Computed values

At the PBEsol+D3 level, As substituting for Te (site 2 of 5) in Sb4STe5 [Pm] (1 in 20) shows a calculated widest DOS gap near the Fermi level EF of 0.241 eV and a calculated occupied-unoccupied gap of 0.000 eV.

At the TM level, a neutral H interstitial in Cd2SeTe [P3m1] (36-atom cell) shows a calculated widest DOS gap near the Fermi level EF of 0.491 eV and a calculated occupied-unoccupied gap of 0.000 eV.